Calculated properties

CuC2H3PO3·H2O in P21/c, no. 14 | r2SCAN+U+rVV10 | compression modulus 23 GPa
L21 Cu2TiIn | r2SCAN | compression modulus 135 GPa
Ir6Ga3Sn2B2 in P-62m, no. 189 | r2SCAN | compression modulus 208 GPa
LaCu4Ga in Cmmm | r2SCAN | compression modulus 106 GPa
NH4Fe(SO4)2 in R3, no. 146 | r2SCAN+U+rVV10 | compression modulus 36 GPa
Fe4AlSi3 in R3, no. 146 | r2SCAN | compression modulus 179 GPa
Cu6FeO8 in Fm-3m | r2SCAN+U | compression modulus 152 GPa
YAl3N4 in P-43m, no. 215 | r2SCAN | compression modulus 174 GPa
Tm2O3 in Ia-3, no. 206 | r2SCAN | compression modulus 166 GPa; vs experiment: bulk modulus = 129.37 GPa (Mn2O3 type, polycrystal, 293 K, isothermal, 96% dense, resonance)
Fe2P2O7 in P21/c, no. 14 | r2SCAN+U | compression modulus 104 GPa
BaPb2Cl6 in P-31m, no. 162 | r2SCAN | compression modulus 24 GPa
CaRu2As2 in I4/mmm, no. 139 | r2SCAN+rVV10 | compression modulus 111 GPa